| compound | symmetry | functional | largest altermagnetic band splitting [eV] | avg. altermagnetic splitting ΔE_avg [eV] | altermagnetic (AM) stabilisation energy ΔE = min(E_non-AM) − min(EAM) [meV per magnetic atom] |
|---|---|---|---|---|---|
| Bi₃FeO₆ | Cmc2₁ | DFT (r2SCAN) | 0.15 | 0.027 | 0.6 |